Calculations on monoclinic Al₄Y₂Sr₆O₁₅ [No. 13] (gap: G0W0) with G₀W₀@r2SCAN yield a theoretical least direct gap by G0W0, before the exciton of 6.77 eV. With derived from G₀W₀@r2SCAN, we obtain for Li2B2Se5 [Cmcm] a theoretical least direct gap by G0W0, before the exciton of 3.48 eV.